Calculated properties

gaseous Ru(OH)2, name: dihydroxoruthenium
functional: G0W0@ωB97X-D3(BJ)//ωB97X-D3(BJ)
remark: not checked against measurements
vertical ionization energy from occupied level 7 (counted from the HOMO, degenerate levels as one): 11.4 eV
vertical ionization energy from occupied level 8 (counted from the HOMO, degenerate levels as one): 11.6 eV
vertical ionization energy from occupied level 9 (counted from the HOMO, degenerate levels as one): 11.9 eV
vertical ionization energy from occupied level 10 (counted from the HOMO, degenerate levels as one): 12.1 eV
vertical ionization energy from occupied level 11 (counted from the HOMO, degenerate levels as one): 12.5 eV
vertical ionization energy from occupied level 12 (counted from the HOMO, degenerate levels as one): 13.1 eV

gas-phase ion-pair formation e⁻ + Ru(acac)2(cod) → Ru(acac)2⁻ + cod⁺ + e⁻, acac: acetylacetonato, cod: 1,5-cyclooctadiene
functional: PBE0-D3(BJ)//ωB97X-D3(BJ)
remark: not checked against measurements
reaction threshold energy from thermochemistry at 0 K: 9.47 eV

stibnite Sb2S3 (Pnma, no. 62), Nb-for-Sb substitution, 4c site, 5-fold coordinated by sulfur, average site–S distance 2.70 Å
functional: r²SCAN+rVV10 with HSE06 band edges
remark: a further charge may be stable
upper limit of the stable charge-state range: 2 e

Si dangling bond (backed by two Si and one O) with added O near the interface of SiO2 on Si0.75Ge0.25(001) strained to Si, 0.8 Å deep in Si0.75Ge0.25, measured from interface 2
functional: DFT-HSE06
remark: one site in one model; the site was built around H, so may be tight; a lower structure may be missing; the passivant also bonds to other atoms; not checked against measurements
binding energy Eb referenced to an isolated O atom, positive for a bound state, with the defect charge unchanged at +1: 5.40 eV
binding energy Eb referenced to an isolated O atom, positive for a bound state, with the defect charge unchanged at 0: 5.82 eV
binding energy Eb referenced to an isolated O atom, positive for a bound state, with the defect charge unchanged at -1: 6.71 eV
energy cost of removing the bound O as a free atom with the Fermi energy at the valence band edge Ev of Si0.75Ge0.25: 5.51 eV
binding energy with respect to free atomic oxygen for a mid-gap Fermi level in Si0.75Ge0.25 (positive means favourable): 6.11 eV
binding energy relative to an isolated O atom with the Fermi level at the conduction band minimum of Si0.75Ge0.25 (positive = bound): 6.56 eV

gaseous CHBr2, name: dibromomethyl radical
functional: binary-encounter-Bethe (BEB) theory on G0W0 levels//ωB97X-D3(BJ)
remark: not checked against measurements
70 eV total electron ionisation (EI) cross-section: 10.9 Å²
100 eV total electron ionisation (EI) cross-section: 10.2 Å²
200 eV total electron ionisation (EI) cross-section: 7.68 Å²
500 eV total electron ionisation (EI) cross-section: 4.32 Å²
1000 eV total electron ionisation (EI) cross-section: 2.57 Å²

Si3H8* → SiH3SiH2SiH2* + H* step on Si-terminated CoSi2(111) at a CO precoverage of 3.6 nm⁻², 1.12 nm² surface supercell
functional: RPBE//rev-vdW-DF2
remark: not checked against measurements
energy change of the surface reaction, each species adsorbed on its own: -0.25 eV

4H-SiC (P63mc), Tc on Si's site, 4H polytype, charge -1, on the Si site with 4 C at 1.89 to 1.90 Å, atom: Si with 4 C at 1.83 to 1.90 Å, 3.1 Å from the defect
functional: DFT-r2SCAN
Si Bader charge q (ground state): 2.74 e
Bader charge difference Δq of Si (defective minus pristine crystal): 0.00 e

a-InZnO (In:Zn = 1:5), O atom (neighbours Zn at 1.96 Å (which has 4 O), Zn at 2.08 Å (4 O), Zn at 2.08 Å (4 O), In at 2.09 Å (5 O)), quenched sample #6, defects: none, rearranged to lower energy, broadening: 1 eV, energy calibration: measured ZnO peak
functional: r²SCAN with a full core hole
remark: such values missed their lab check; a learned potential made the glass
photon energy at which the O K-edge absorption cross section first reaches 0.25 Mb: 531.62 eV
O K-edge absorption centroid position in the 528–548 eV window: 538.57 eV
position of the 1st of 3 absorption peaks at the O K edge: 533.1 eV
O K-edge XAS peak position (peak 2 of 3): 535.4 eV
O K-edge absorption peak energy (3rd of 3 peaks): 538.6 eV

gas-phase ligand exchange Ti(CH3)2Cp2 + SiH2Cl2 → Ti(CH3)Cp2Cl + SiH2ClCH3
functional: r²SCAN-D4//ωB97X-D3(BJ)
remark: not checked against measurements; part of the path wasn't followed, so the barrier may be higher
enthalpic barrier at 298 K from infinitely separated reactants along the singlet reaction path: 50.1 kJ/mol

reaction SiHCl3* → SiHCl2* + Cl* on Ru/Si-terminated CsCl-type RuSi(110) precovered with 7.2 Cl per nm², 0.97 nm² surface supercell
functional: optB88-vdW//rev-vdW-DF2
remark: the same calculation in rev-vdW-DF2 missed its lab check on clean surfaces' barriers; the surface itself rearranges; the layer rearranges into a higher form than its reference, and a lower one may exist; DFT didn't follow the whole path
energy barrier for the surface reaction from the adsorbed initial state: 1.70 eV
saddle-point energy with respect to the gaseous reactant: 1.18 eV

α-cristobalite SiO2(101) surface with 4.9 single silanol groups per nm², band of the Mo-O stretch of OH bonded to Mo (one mode per cell) at the reacting site before the step O-MoCl3(OH)* + H2O → O-MoCl2(OH)2* + HCl (earlier: MoCl5 binds at O-H and loses Cl as HCl, then H2O replaces the grafted group's Cl with OH, releasing HCl), 1.6 nm² supercell
functional: r²SCAN+rVV10
remark: such values missed their lab check in r2SCAN+rVV10; less sure, as it couples to atoms that were held
harmonic wavenumber: 728 cm-1
ω_harm (D in place of H): 713 cm-1

m-HfO2, Nb-for-Hf substitution neighboring a S-for-O substitution, charge -1, spin 1, on the O site with 3 Hf at a mean 2.08 Å, about C1 symmetry, nucleus: O with 2 Hf at 2.02 to 2.05 Å and 1 Nb at 2.16 Å, 2.16 Å from the atom with the most spin
functional: DD-PBE0 on HSE06 geometries
remark: the sign means little, as η is near 1
CQ(¹⁷O): -1.85 MHz

alpha-Al2O3, Pt-for-Al substitution, charge -1, spin 1, about C3 symmetry, nucleus: Al with 6 O at 1.81 to 1.99 Å, 3.59 Å from the atom with the most spin, mean of 3 alike
functional: r²SCAN on HSE06 geometries
remark: the isotropic part lacks core polarization
isotropic hyperfine parameter a for ²⁷Al: 1.57 MHz
²⁷Al anisotropic hyperfine constant b (A∥ = a + 2b): 0.48 MHz

cubic C (Fd-3m, no. 227), substitutional Cd atom, charge state -2
functional: PBEsol (partly with r²SCAN force constants) + T-matrix
remark: not checked against measurements; from a small supercell, whose images affect the defect strongly
lowest resonance frequency of phonon scattering from scattering phase shifts, sharp and broad resonances alike: 5.8 THz

monoclinic ZrO2, Cl-for-O substitution neighboring a Si-for-Zr substitution, charge -1, at a 3-fold site of O, C1 symmetry, local vibrational mode: the only one, mainly a stretch of O-Si
functional: RPBE at r²SCAN's lattice
remark: its lab check passed, but had no case like this; may lie within the host's longitudinal optical band
harmonic wavenumber: 801 cm-1

cubic Y2O3, Ni interstitial
functional: DD-RSH-CAM
remark: a lower state may be missing; less sure for a partly filled d or f shell; the carriers may be the host's own; a charge may not be stable; the host's gap may be too wide; this method missed its lab check
(−/2−) charge transition level above the VBM: 6.62 eV
(−/2−) charge transition level below the CBM: 0.46 eV

MoOCl3* dissociation to MoCl3* + O* on H/Mo(110) with 10.7 H atoms/nm², 1.12 nm² surface supercell
functional: RPBE//rev-vdW-DF2
remark: it may split as it lands
energy barrier for the surface reaction from the adsorbed initial state: 0.23 eV

rock-salt MgO, N-for-O substitution neighboring a Ti-for-Mg substitution, charge 0, C4v symmetry, local vibrational mode: the only one, mainly a stretch of Ti-N
functional: PBEsol at r²SCAN's lattice
remark: its lab check passed, but had no case like this
harmonic wavenumber: 762 cm-1

Si(100)-(2×1), with one H on each dimer atom, band of the skeletal bend at CH bonded to two C and Hf (the 2nd highest in wavenumber of 3 such; 2 modes per cell) at the reacting site after the step Si-H* + Hf(MeCp)2Me(OMe) → Si-Hf(MeCp)2(OMe)* + CH4, 1.2 nm² cell
functional: r²SCAN+rVV10
remark: the product may have lower forms
harmonic vibrational frequency of the band's lowest mode: 621 cm-1
upper end of the band's harmonic frequency range: 625 cm-1

polar orthorhombic ZrO2 (space group Pca2_1) with 6.25% of the cations replaced by Sr and 12.5% by Nb, fully relaxed, one Zr26Nb4Sr2O64 SQS, uniform switching through the tetragonal P4_2/nmc structure
functional: DFT-PBEsol
remark: the same calculation in r2SCAN+rVV10 missed its lab check; the tetragonal structure is distorted; real films switch at far lower fields
forward-switching intrinsic Ec, from the steepest gradient of the energy–polarization path: 7.5 MV/cm
intrinsic coercive field for backward switching, from the steepest slope of the energy path: 12.9 MV/cm

Si in place of one Ni atom in the top plane of the ferromagnetic Ni(100) surface
functional: BEEF-vdW on rescaled rev-vdW-DF2 geometries
remark: the same calculation in rev-vdW-DF2 missed its lab check on pure metals
Si-on-Ni substitutional formation energy E_form with chemical potentials from the elemental solids (Ni ferromagnetic): -1.62 eV
segregation energy ΔE_seg referenced to a like site 5.2 Å beneath the surface (negative values favour this site): -0.10 eV

In_P near the Al2O3/InP(001) interface with In termination of the InP, 7.8 Å into the InP from interface 2, the lower cation-terminated (001) face of InP against Al2O3, at a site bonded to 4 In
functional: DFT-HSE06
remark: one site in one model; this method missed its lab check
Et − Ev (+2/+1), InP: 0.36 eV
(+2/+1) charge transition level below the CBM of InP: 0.96 eV
defect level (+2/+1) above EV of a-Al2O3: 1.60 eV
trap level (+2/+1) below EC of a-Al2O3: 3.83 eV
Et − Ev (+1/0), InP: 0.59 eV
(+1/0) charge transition level below the CBM of InP: 0.73 eV

IrSi (Pnma), dissolved Ag, rich limits set by the pure elements or spontaneous vacancies, ignoring other compounds
functional: optB86b-vdW on r²SCAN geometries
remark: not checked against measurements
equilibrium interstitial diffusion activation energy Q in the Ir-rich limit, measured from its lowest-energy site: 2.79 eV
equilibrium interstitial diffusion activation energy Q in the Si-rich limit, measured from its lowest-energy site: 4.08 eV

the transition state of the gas-phase oxidative addition Ru(Me-amd)2(CO) + CH3CH2I → Ru(Me-amd)2(C2H5)I(CO), singlet path; Me-amd: N,N'-dimethylacetamidinate
functional: ωB97X-D3(BJ)
magnitude of ν_imag: 332 cm-1
net charge of the first reactant fragment from Hirshfeld population analysis: 0.02 e

amorphous Ga-Zn oxide (Ga:Zn = 5:1), O atom (neighbours Ga at 1.83 Å (which has 4 O), Ga at 1.89 Å (5 O), Ga at 1.93 Å (3 O); 3.0 Å from the defect) at an O vacancy (charge 0; the missing O was bonded to 3 Ga; nearest metals Ga at 1.5 Å, Ga at 1.6 Å, Ga at 2.3 Å, Ga at 3.4 Å and Ga at 3.4 Å)
functional: r²SCAN with half a core hole
remark: such values missed their lab check; a learned potential made the glass
O K-edge NEXAFS onset shift referenced to the same atom without the defect: -0.27 eV
O K-edge absorption centroid shift relative to the same atom without the defect: -0.05 eV

wurtzite GaN (P6_3mc, no. 186), Al-for-Ga substitution neighboring a Si-for-Ga substitution, charge +1, Cs symmetry, local vibrational mode: the 8th highest of 9 found about its light atoms, in a phonon gap
functional: DFT-r2SCAN
remark: its lab check passed, but had no case like this; further local modes may be missing
harmonic wavenumber: 390 cm-1
harmonic LVM frequency ω with ³⁰Si instead of ²⁸Si as the defect Si atom: 388 cm-1

SiF4 + clean bixbyite In2O3(111) system, coverage 0.56 per nm², reacted: split into SiF3 (on O) and F (on In), 1 Si-F bond opened
functional: r²SCAN+rVV10
remark: not checked against measurements; other products may be lower
reactive adsorption energy from the gas (negative if exothermic): -1.95 eV

ZnTe (F-43m) with Cu on 3.12% of the Zn sites (5.6×10²⁰ cm⁻³), periodic array of neutral dopants, at the undoped r2SCAN+rVV10 lattice, no spin-orbit coupling
functional: LAK on r²SCAN geometries
remark: not checked against measurements
Fermi energy below the valence band edge for jellium doping of the pure host to the same hole density: 0.161 eV

antipolar orthorhombic (Pbca) HfO2 with Y on 12.5% of the cation sites and compensating vacancies on 3.12% of the O sites, clamped to the polar phase's (111) plane at 0% biaxial strain, in its own lowest orientation, one quasi-random Hf28Y4O62 cell
functional: DFT (LDA)
remark: not checked against measurements
film energy relative to the polar orthorhombic phase (Pca2_1) film: -3.7 meV per formula unit

a-InZnO (In:Zn = 1:3), O atom (bonded to 2 In and 2 Zn; 3.14 Å from the defect) at an O vacancy (charge +2; the missing O was bonded to 1 In and 3 Zn; nearest metals Zn at 2.3 Å, In at 2.3 Å, Zn at 2.6 Å, Zn at 2.7 Å and Zn at 2.7 Å)
functional: HSE06 on r²SCAN geometries
remark: such values missed their lab check; a learned potential made the glass; the sign means little, as η is near 1
¹⁷O C_Q: 1.03 MHz

gaseous In(CH3S)F2
functional: ωB97X-D3(BJ)
dipole moment: 3.50 D

ordered Hf0.5Zr0.5O2 (Pc, no. 7), N-for-O substitution neighboring a Sc-for-Hf substitution, polar orthorhombic phase, Hf and Zr in alternate (001) planes, charge +1, at a 3-fold site of O, C1 symmetry, atom: the defect's N, with 1 O, 1 Sc and 1 Zr as neighbours
functional: DFT-r2SCAN
Einstein frequency along the stiffest axis (all other atoms fixed): 736 cm-1
second-highest vibrational wavenumber from the single-atom partial Hessian (all other atoms frozen): 620 cm-1
lowest principal Einstein frequency of the atom with the rest of the lattice held fixed: 329 cm-1